DFT results

AuAl₂ [Fm-3m], vacancy-assisted W migration, on the Al sublattice, in a pair with one Al vacancy
functional: PBEsol on r2SCAN geometries
remark: not checked against measurements; activation energies built on it missed their lab check
migration barrier (in all three dimensions): 2.20 eV
top of the highest hop in which the guest moves (above the lowest guest-vacancy pair): 2.20 eV

added Ni atom in a-Y₂Si₂O₇, total charge +3, E_F halfway between the band edges, sample mean over cells with the metal at each cell's lowest-energy site
functional: HSE06 on r2SCAN geometries
remark: not checked against measurements; a learned potential made the glass
solution energy (against a free Ni atom): -0.64 eV

gallium zinc oxide (amorphous, 1 Ga per 5 Zn), Zn atom (bonded to 4 O; 2.43 Å from the defect) at interstitial H (charge -1; as a hydroxyl; nearest metals Zn at 2.4 Å, Zn at 2.5 Å, Zn at 2.5 Å, Zn at 2.8 Å and Zn at 3.1 Å)
functional: LAK on r2SCAN geometries
remark: such values missed their lab check; a learned potential made the glass; it may ionize in a larger cell; metals trap two of the electrons, and in HSE06 such forms are almost never as stable as charge +1
quadrupole coupling C_Q of ⁶⁷Zn: -13.0 MHz

aqueous [Zn(C2H4NO2)3]⁻, distorted octahedral, singlet, ligand bound by 3 amine N and 3 carboxyl O; ligand, in any protonation state: glycinate
functional: ωB97M-V/SMD//B3LYP-D4 with no outer waters
intrinsic atomic orbital charge on Zn: 1.52 e
mean intrinsic atomic orbital charge per glycinate ligand: -0.84 e
intrinsic atomic orbital charge on the most positive H: 0.328 e

F at the Cu(111)/C-terminated 3C-SiC(-1-1-1) coincidence interface, most open Cu site substituted (one solute per 0.72 nm²), 13:9 commensurate cells, misorientation 13.9°, SiC strains -1.4% and -1.4%
functional: DFT-r2SCAN
remark: not checked against measurements; an idealized interface, with no sites tried inside the SiC
segregation energy from a substitutional site in bulk Cu (negative if bound): 0.00 eV

TiC [Fm-3m], vacancy-assisted Li migration, on the Ti sublattice, in a pair with one Ti vacancy
functional: optB86b-vdW on r2SCAN geometries
remark: not checked against measurements; a lower path may be missing; activation energies built on it missed their lab check
migration barrier (in all three dimensions): 5.17 eV
top of the highest hop in which the guest moves (above the lowest guest-vacancy pair): 4.74 eV

OsAl [Pm-3m], Ar trapped at a vacancy of Al, Ar next to 7 Al and 4 Os, one Os atom moved from its own site to a site of Al, including the vacancy's formation, Ar taken from Ar gas, removed Al referred to the pure element
functional: RPBE on rescaled r2SCAN geometries
remark: not checked against measurements
solution energy (without zero-point energy): 9.28 eV
solution energy (with zero-point energy from r2SCAN): 9.32 eV

HF-mediated Nb–O bond scission in the Nb₂O₅ model cluster NbO(OH)₂-ONbO(OH)₂ in water, 3 extra explicit H2O, [etchant] = 1 M, incoming ligand coordinates to the metal first
functional: PBE0-D3(BJ)/SMD//B3LYP-D4
remark: this method missed its lab check; the change with temperature is unreliable; the metal has fewer neighbors than in many solids, so may react far more easily than its film; the metal may hold too few waters; ωB97M-V's barriers on metals are below measured ones; forms with a further bridge, which can be much lower, were left out
log10 of the Eyring rate per bond in s⁻¹ (80 °C, 1 mol/L of etchant): 8.5

HfO₂ [Pca2₁], pair made of a F substitutional on O and an Y substitutional on Hf (FO–YHf), charge +1, spin 1/2, on the O site with 3 Hf at a mean 2.10 Å, about C1 symmetry, nucleus: O with 3 Hf at 2.09 to 2.17 Å, 2.7 Å from the atom with the most spin
functional: r2SCAN on HSE06 geometries
remark: the electron may be partly the host's own
quadrupole coupling eQVzz/h of ¹⁷O: 0.90 MHz
net spin on the atom (in its Voronoi cell): 0.060 electrons

SnO₂(101) (rutile) with an amorphous SiO₂ overlayer, Si atom (bonded to 4 O at 1.58 to 1.68 Å; 0.7 Å into the amorphous SiO2 from the interface) in a stack
functional: DFT-HSE06
remark: one small model of the interface
intrinsic-atomic-orbital (IAO) charge of Si (ground state): 1.75 e

bilayer of H-MoSeTe (Te-Mo-Se from the bottom) on H-MoSeTe (Se-Mo-Te from the bottom) sliding from AbA BcB to AbA CaC stacking, sites labeled bottom to top, uppercase for anions and lowercase for cations
functional: optB86b-vdW
remark: not checked against measurements; sensitive to the choice of valence shells
energy of a shear domain wall (Frenkel-Kontorova model): 0.865 eV/nm
energy of a tensile domain wall (Frenkel-Kontorova model): 1.376 eV/nm
width of a tensile domain wall (Frenkel-Kontorova model): 5.98 nm

diamond-cubic Ge [Fd-3m], substitutional Pd (PdGe), ground-state configuration in each charge state
functional: DFT-HSE06
relaxation volume (charge +1, Fermi level at the valence band top): -0.5 Å³
relaxation volume (charge +1, Fermi level at the conduction band bottom): 7.6 Å³
slope of the formation energy with tensile biaxial strain in the (001) plane (charge +1, Fermi level at the valence band top, minimum over orientations): -33 meV/%
slope of the formation energy with tensile biaxial strain in the (001) plane (charge +1, Fermi level at the valence band top, maximum over orientations): 28 meV/%
slope of the formation energy with tensile strain under uniaxial stress along [110] (charge +1, Fermi level at the valence band top, minimum over orientations): -60 meV/%
slope of the formation energy with tensile strain under uniaxial stress along [110] (charge +1, Fermi level at the valence band top, maximum over orientations): 28 meV/%